Within DFT (LDA), Sn2InY2 (P4/mbm) (remark: doubtful: it includes the strain energy of another functional's geometry) is found to have a ΔHf of -0.63 eV per atom.

ordered In0.25Ga0.75Te0.5S0.5 (Pm) was studied in rev-vdW-DF2, where its ΔHf equals -0.41 eV per atom.

Ag2HgSnS2Se2 (Fmm2) was studied in SevenNet-0 (machine-learned potential), where its ΔHf equals -0.24 eV per atom.

NiHf2Si3 (Fmmm) was studied in DFT (r2SCAN), where its ΔHf equals -0.68 eV per atom.

Sn3CuAu2 (Cmcm) was studied in rev-vdW-DF2 (remark: doubtful: it includes the strain energy of another functional's geometry), where its ΔHf equals -0.13 eV per atom.

Ni3Co (P4/mmm) was studied in DFT-PBEsol, where its ΔHf equals -0.01 eV per atom.

Within DFT-PBEsol, Ni7Ge2Si (I4/mmm) is found to have a ΔHf of -0.32 eV per atom.

RbSrCl3 (P4/mbm) was studied in DFT-PBEsol, where its ΔHf equals -2.32 eV per atom.

ZrAg2Sr2Se3S2 (C2/m) was studied in hybrid DFT (HSE06), where its ΔHf equals -1.42 eV per atom.

Zr2Sn2FeCo (P4212) was studied in DFT (r2SCAN) (remark: doubtful: it includes the strain energy of another functional's geometry), where its ΔHf equals -0.29 eV per atom.

Within PET-OMAD-S (machine-learned potential), ordered Hf1.5Zr0.5Rh (P4/mmm) is found to have a ΔHf of -0.59 eV per atom.

Cs2Al2P2S (C2/m) was studied in WC (remark: doubtful: it includes the strain energy of another functional's geometry), where its ΔHf equals -0.83 eV per atom.

InBP2 (R3m) was studied in DFT (r2SCAN), where its ΔHf equals 0.05 eV per atom.

Zr6NiGe2 (P-62m) was studied in PET-OMat-S (machine-learned potential), where its ΔHf equals -0.59 eV per atom.

Within DFT-PBEsol, Li2Ba2BiSb (Imma) is found to have a ΔHf of -0.93 eV per atom.

SrGeOSe2 (P2_12_12_1) was studied in BEEF-vdW (remark: doubtful: it includes the strain energy of another functional's geometry), where its ΔHf equals -1.48 eV per atom.